Computed values

compound, system, method, remark, heaped or upright minus flat-lying energy difference [eV]
4-atom Mn cluster on β-Si3N4(10-10) with 4.5 NH2 and 4.5 NH per nm², unreacted with the surface, DFT-PBEsol, the same calculation in r2SCAN+rVV10 missed its lab check; may include a change of the surface itself; its magnetic state differs between methods; the flat form isn't level, -0.29